Calculated properties

single Au adatom on uncoated InAs(110) by DFT-PBEsol (remark: the same calculation in r2SCAN+rVV10 missed its lab check on barriers; the search for paths was incomplete; the adatom is metastable, as it's lower once it enters or rearranges the surface) → lowest-barrier direction's hop activation energy 0.047 eV